Calculations on an In atom (neighbours O at 2.05, 2.16, 2.20, 2.21, 2.28 and 2.30 Å; nearest metal Zn at 2.73 Å; 4.7 Å from the defect) at an O vacancy (charge +1; the missing O was bonded to 1 In, 1 Ga and 2 Zn; nearest metals Ga at 1.7 Å, In at 2.4 Å, Zn at 2.4 Å, Zn at 2.9 Å and Zn at 3.4 Å) in amorphous InGaZnO4 (cooled at 270 K/ps) with HSE06 on r²SCAN geometries (remark: not checked against measurements; a learned potential made the glass; the structure isn't a minimum in HSE06; this method's Ga and In couplings were 30 to 70% too small in two measured radicals; the isotropic part lacks core polarization; this form is never the stable one in HSE06) yield a ¹¹⁵In isotropic hyperfine coupling constant of 30.5 MHz, an A_min(¹¹⁵In) (hyperfine principal value of smallest magnitude) of 28.7 MHz, a ¹¹⁵In hyperfine coupling tensor principal component (intermediate in magnitude) of 28.9 MHz and a principal value of A(¹¹⁵In) with the largest magnitude of 34.0 MHz.